Computed values

The V$_{\mathrm{Au}}$ defect in orthorhombic KAuSe [Cmcm, no. 63] was studied in r2SCAN+rVV10 with HSE06 band edges, where its number of unpaired electrons in the +1 charge state equals 0.00, its number of unpaired electrons in the 0 charge state equals 1 and its number of unpaired electrons in the -1 charge state equals 0.00.

Within r2SCAN with HSE06 band edges, the Sb$_{\mathrm{Sn}}$ defect in tetragonal Al$_2$Sn(BO$_3$)$_2$F$_2$ [I4$_1$/amd, no. 141] (remark: further charges may be stable) is found to have a number of unpaired electrons in the +1 charge state of 0.00, a number of unpaired electrons in the 0 charge state of 1, a number of unpaired electrons in the -1 charge state of 2, a number of unpaired electrons in the -2 charge state of 1 and a number of unpaired electrons in the -3 charge state of 0.00.

Interstitial Ti in Ti2SnO6 [P-31m] was studied in r2SCAN with HSE06 band edges (remark: further charges may be stable), where its number of unpaired electrons in the +4 charge state equals 0.00 and its number of unpaired electrons in the +3 charge state equals 1.

The Mg$_{\mathrm{Y}}$ defect in hexagonal yttrium fluoride (YF$_3$) [P6$_3$/m, no. 176] was studied in r2SCAN with HSE06 band edges, where its number of unpaired electrons in the +2 charge state equals 1, its number of unpaired electrons in the +1 charge state equals 0.00, its number of unpaired electrons in the 0 charge state equals 1 and its number of unpaired electrons in the -1 charge state equals 0.00.

Within r2SCAN with HSE06 band edges, the C$_{\mathrm{P}}$ defect in orthorhombic HgPbP$_{14}$ [Pnma, no. 62] (4c site (0.09, 0.25, 0.39)) (remark: further charges may be stable) is found to have a number of unpaired electrons in the 0 charge state of 1 and a number of unpaired electrons in the -1 charge state of 0.00.

Within r2SCAN with HSE06 band edges, the P$_{\mathrm{C}}$ defect in α-magnesium sesquicarbide (on the 4g position, fractional coordinates 0.21, 0.88, 0) (remark: further charges may be stable) is found to have a number of unpaired electrons in the +1 charge state of 0.00 and a number of unpaired electrons in the 0 charge state of 1.

Within r2SCAN with HSE06 band edges, the Si$_{\mathrm{i}}$ defect in monoclinic KSi$_2$P$_3$ [C2/c, no. 15] (remark: further charges may be stable) is found to have a number of unpaired electrons in the +3 charge state of 1, a number of unpaired electrons in the +2 charge state of 0.00, a number of unpaired electrons in the +1 charge state of 1 and a number of unpaired electrons in the 0 charge state of 2.

Within r2SCAN with HSE06 band edges, the C$_{\mathrm{O}}$ defect in monoclinic Nb$_2$P$_4$O$_{15}$ [P2$_1$, no. 4] (2a position with (x, y, z) = (0.48, 0.77, 0.72)) (remark: further charges may be stable) is found to have a number of unpaired electrons in the +2 charge state of 0.00, a number of unpaired electrons in the +1 charge state of 1 and a number of unpaired electrons in the 0 charge state of 0.00.

The N$_{\mathrm{Se}}$ defect in monoclinic bismuth diselenide (BiSe$_2$) [C2/m, no. 12] (Wyckoff 4i, at 0.42 0 0.04 in direct coordinates) was studied in r2SCAN+rVV10 with HSE06 band edges, where its number of unpaired electrons in the +3 charge state equals 0.00, its number of unpaired electrons in the +2 charge state equals 1, its number of unpaired electrons in the +1 charge state equals 0.00, its number of unpaired electrons in the 0 charge state equals 1 and its number of unpaired electrons in the -1 charge state equals 0.00.

Si vacancy in CaAl2SiO6 [Cc] was studied in r2SCAN with HSE06 band edges (remark: further charges may be stable), where its number of unpaired electrons in the -4 charge state equals 0.00.

Within r2SCAN+rVV10 with HSE06 band edges, Be on Mo's site in 2H-MoS2 [P63/mmc] (remark: further charges may be stable) is found to have a number of unpaired electrons in the -1 charge state of 1.

The Na$_{\mathrm{Mg}}$ defect in monoclinic Na$_2$MgSi$_5$O$_{12}$ [P2/c, no. 13] was studied in r2SCAN with HSE06 band edges (remark: further charges may be stable), where its number of unpaired electrons in the 0 charge state equals 1 and its number of unpaired electrons in the -1 charge state equals 0.00.